[r²SCAN+rVV10] (NH2 + H)/Si(100)-(2×1) (one pair per dimer, all NH2 on one side of the row), surface Si atom (bonded to N and 2 Si, and to O of the adsorbate; 1.5 Å below the adsorbate-free surface's top heavy atom) beside reacted acetic acid (inserted into a surface Si-Si bond), surface coverage 0.85 nm⁻² (remark: other products may be lower): bonded Si–N distance = 1.73 Å, Si-Si bond length (min) = 2.34 Å, longest Si–Si bond = 2.37 Å, Si–O(ads) bond length = 1.66 Å
[r²SCAN+rVV10] bare Ir(111), Si atom (bonded to N and 3 C) of intact adsorbed SiMe3(NMe2), coverage 0.98 per nm²: bonded Si–N distance = 1.85 Å, smallest bond length d(Si–C) = 1.86 Å, length of the longest silicon–carbon bond = 1.88 Å, vertical position with respect to the top non-H surface atom prior to adsorption = 3.5 Å
[r2SCAN meta-GGA] beta-Si3N4, (Si_N + V_N) complex, C1-symmetric defect with net charge +1: Si–N bond length at the defect = 1.951 Å, total spin magnetic moment = 1 μ_B
[r²SCAN+rVV10] amorphous Al2O3 with 7.2 OH per nm², Si atom (bonded to N and 3 C) of intact adsorbed trimethyl(pyrrolidino)silane, coverage 0.90 per nm² (remark: one small patch, and a learned potential made the glass; the surface is metastable, as it has a lower form; a bond of the surface opens): bonded Si–N distance = 1.82 Å, smallest bond length d(Si–C) = 1.85 Å, length of the longest silicon–carbon bond = 1.88 Å, vertical position with respect to the top non-H surface atom prior to adsorption = 1.0 Å
[PBEsol at r²SCAN's lattice] BN (No. 216), (Si_B + V_B) complex, Cs-symmetric defect, net charge -1: smallest bond length r(Si–N) at the defect centre = 1.623 Å